trigonal TaMoSSe3 (P3m1), +1% biaxial strain parallel to (0001) by PBE+D3(BJ) => a-axis lattice constant 3.356 Å, cell parameter along the c axis 12.45 Å, calculated density 7.464 g/cm³, average distance from each atom to its closest neighbor 2.525 Å, smallest first-neighbour distance of tantalum 2.464 Å, longest Ta bond length in the first coordination shell 2.596 Å
rhombohedral HfNbCN (R3m) by r2SCAN => average volume per atom 11.5 Å3/atom
monoclinic Al6Se7 (P21/m) by PBE => calculated density 4.207 g/cm³, average distance from each atom to its closest neighbor 2.547 Å, a-axis lattice constant 8.874 Å, lattice parameter b 3.830 Å, cell parameter along the c axis 16.87 Å, ∠(a, c) of the conventional cell 100.3 deg
ZrSnTe4 (P-3m1), +1% biaxial strain in the (0001) plane, other dimensions held by r2SCAN+D3(BJ) => near-Fermi-level density of states (DOS, window half-width ≈ 0.2 eV) 0.237 states/eV per atom, E(ε) − E(0) 1.804 meV/atom, half-trace of the in-plane stress tensor (compression negative) 0.914 GPa
HfZrNbSe6, nanosheet, strained +1.5% along both in-plane axes by PBE => average distance from each atom to its closest neighbor 2.656 Å, z_max − z_min of the atomic positions 3.187 Å, smallest first-neighbour distance of zirconium 2.710 Å, longest Zr bond length in the first coordination shell 2.710 Å
rhombohedral Sc5Al2N7 (R-3m) by MACE-MPA-0 (machine-learned potential) => K0 214 GPa
B2 PtAl by TPSS => near-Fermi-level density of states (DOS, window half-width ≈ 0.2 eV) 0.334 states/eV per atom, mean Fermi velocity ⟨vF⟩ 9.474 10⁵ m/s, relative energy vs. the P213 polymorph 100.6 meV/atom
AsSbSTe2, sheet, -1.5% biaxial strain in its plane by PBE+D3(BJ) (remark: doubtful) => EA 4.86 eV
trigonal CdMg2Bi2 (P-3m1) by WC (remark: doubtful: it includes the strain energy of another functional's geometry) => formation enthalpy -0.08 eV atom⁻¹
rhombohedral Ta8C5 (R-3m) by PET-MAD-S 1.6 (machine-learned potential) (remark: without LO-TO splitting) => top zone-centre optical mode 680 1/cm
trigonal WNbS2Se2 (P3m1) by GFN1-xTB (tight binding) (remark: doubtful: it relaxed to a cell whose proportions differ from the given one's by over 8%) => calculated band gap 0.00 eV
orthorhombic Ca3Ga8 (Immm), +2% biaxial strain parallel to (001) by PET-OMat-S (machine-learned potential) => E(ε) − E(0) 4.949 meV/atom, half-trace of the in-plane stress tensor (compression negative) 1.745 GPa